Simulation summary

We ran transition-state theory on rev-vdW-DF2//r2SCAN+rVV10 on the reaction HfI4 → HfI4* (between the inhibitors) at a full inhibitor layer of (dimethylamino)trimethylsilane (bound by SiMe3(NMe2) + H* → SiC3H9* + C2H7N; 2.5 per nm²), less one molecule per cell, on a-HfO2 with an OH site density of 6.7 sites/nm² (supercell area 1.19 nm², p_gas = 10 Pa) (remark: not checked against measurements; a higher saddle may lie on the way; a lower path may exist; from a constrained structure, not a true saddle; one patch of a glass that a learned potential made; the product can fall back, so it assumes a further step that takes 1 s; the top may be a constrained point on the way into the layer; with estimated vibrations) and found that its log10 of the net turnover frequency in s⁻¹ at 150 °C, neglecting competing reactions is 0.9, its log10 of the net turnover frequency in s⁻¹ at 250 °C, neglecting competing reactions is -0.4 and its log10 of the net turnover frequency in s⁻¹ at 350 °C, neglecting competing reactions is -2.7.
When an In atom (bonded to 5 O; 2.77 Å from the defect) at interstitial H (charge +1; as a hydroxyl; nearest metals Zn at 2.4 Å, Ga at 2.4 Å, In at 2.4 Å, Ga at 2.8 Å and In at 2.8 Å) in amorphous indium gallium zinc oxide with an atomic ratio of In:Ga:Zn = 1:2:1 is calculated with r2SCAN meta-GGA (remark: not checked against measurements; a learned potential made the glass; without the cell's charged background, about 0.2 eV higher per unit of positive charge; with the core hole its sign may differ), the initial-state In 1s core-level binding energy shift relative to the In average in the defect-free film is 0.50 eV and the In 1s binding energy shift in the initial-state approximation, relative to the same atom without the defect is 0.15 eV.
When Re on Zr's site in monoclinic ZrO2 in P21/c (net spin 1 μB at charge -4 and 0 μB at charge -5) is calculated with DD-r2SCAN (remark: one charge is never the lowest (negative U); the host also self-traps holes; such values missed their lab check), the Eem^vert (h⁺ capture, initial q = -5) is 4.51 eV.
When the reaction O-H* + Hf(MeCp)2Me2 → O-Hf(MeCp)2Me* + CH4 (Hf(MeCp)2Me2 = dimethylbis(methylcyclopentadienyl)hafnium) on a-Al2O3 with an OH site density of 7.2 sites/nm² (2.22 nm² of surface per supercell) is calculated with ωB97M-V//r2SCAN+rVV10 (remark: r2SCAN+rVV10 missed its lab check on barriers; one patch of a glass that a learned potential made; the slab has a lower form), the ΔE‡ relative to the separated reactants is -0.70 eV.